First-principles data

Task: estimate the HSE06 result for Ag3TaS4 in P-43m, No. 215.
Answer: calculated least direct gap 2.41 eV and calculated band gap with spin-orbit coupling 1.70 eV

Q: What does r²SCAN+U give for MnInO(BO3) in Pnma, No. 62?
A: The formation energy is -2.3 eV per atom.

Task: estimate the r²SCAN result for the (0001) surface of Ti2Nb4Cd4Al2C3 in R-3m (remark: on (0001), next to Cd).
Answer: energy of H2's fragments side by side in r2SCAN 0.95 eV

Task: estimate the r²SCAN+U+rVV10 result for Cu7Al2O10 in P-1, No. 2.
Answer: calculated least direct gap 1.40 eV

Task: estimate the r²SCAN result for a (301)-oriented surface of Sr3LaTi4O12 in Im-3, No. 204.
Answer: surface energy 1.5 J/m²

Q: What does r²SCAN give for InGaS2 in P2_1/m, No. 11?
A: The magnetic moment is 0.0 μB per atom.

Q: What does r²SCAN+U give for MnHfO3 in Ibca, No. 73?
A: The volume is 12 Å³ per atom.

Q: What does r²SCAN give for Zr4GeTa2O14 in C2/c, No. 15?
A: The bulk modulus is 158 GPa.

Task: estimate the HSE06 with spin-orbit coupling where it matters, at 300 K result for Ag3SiH2I3 in P2_1/m, No. 11 (carriers: holes).
Answer: density-of-states mass of the holes in HSE06 0.98 mₑ

Task: estimate the BEEF-vdW result for an interstitial hydrogen atom in Er6Pd2Pt in P-62m, No. 189 (remark: 4f moments left out).
Answer: binding energy of one added H atom 0.51 eV, volume that one added H atom takes up 2.0 Å³ and change of the cell's net moment with one H atom added 0.00 μB

Q: What does r²SCAN+rVV10 give for KScTe2 in R-3m (elements: metals)?
A: The energy of the cheapest swap of two unlike atoms is 3.09 eV.

Task: estimate the r²SCAN result for HfNbC2 in P6_3/mmc, No. 194.
Answer: shear modulus 130 GPa and Young's modulus 336 GPa

Q: What does r²SCAN give for ScIn(BO3)2 in R-3?
A: The volume is 10 Å³ per atom.

Task: estimate the r²SCAN result for a (100)-oriented surface of ZnGa5HfN7 in Cm, No. 8 (remark: may be polar).
Answer: surface energy 1.8 J/m²

Task: estimate the r²SCAN result for an interstitial hydrogen atom in B2 nickel monoaluminide in Pm-3m, No. 221.
Answer: binding energy of one added H atom -0.77 eV, volume that one added H atom takes up 3.3 Å³ and change of the cell's net moment with one H atom added 0.00 μB

Q: What does r²SCAN give for CaLuSi2 in Pmma, No. 51?
A: The density is 5.22 g/cm³, the energy above competing phases is 24 meV/atom, the cohesive energy is 4.64 eV/atom and the states at Fermi level is 0.35 per eV per atom.

Task: estimate the r²SCAN result for a (112)-oriented surface of Ca2Mg9Rh4 in I4/mmm, No. 139.
Answer: surface energy 1.0 J/m²

Q: What does r²SCAN+rVV10 give for MgBe3Se4 in Amm2?
A: The density is 3.96 g/cm³, the energy above competing phases is 90 meV/atom and the cohesive energy is 4.02 eV/atom.

Q: What does HSE06+D3 give for MgCdGe2N4 in Pc, No. 7?
A: The calculated least direct gap is 3.41 eV, the calculated band gap with spin-orbit coupling is 3.17 eV, the density is 5.81 g/cm³ and the energy above competing phases is 19 meV/atom.

Q: What does r²SCAN give for Zr3InN in Pm-3m, No. 221?
A: The density is 7.29 g/cm³, the energy above competing phases is 98 meV/atom, the cohesive energy is 5.81 eV/atom and the states at Fermi level is 0.81 per eV per atom.

Q: What does r²SCAN give for TlY2Pa3O12 in P-3m1, No. 164?
A: The density is 8.93 g/cm³, the energy above competing phases is 14 meV/atom and the cohesive energy is 7.02 eV/atom.

Q: What does r²SCAN give for a (20-1)-oriented surface of PdAlF5 in C2/c, No. 15 (remark: may be polar)?
A: The surface energy is 0.8 J/m².

Q: What does GW (G0W0@r²SCAN) give for InNHF in P21 (start: r²SCAN)?
A: The calculated band gap is 3.5 eV.

Q: What does r²SCAN+U give for LiMg4AlV4O10 in P-1?
A: The density is 4.36 g/cm³ and the energy above competing phases is 38 meV/atom.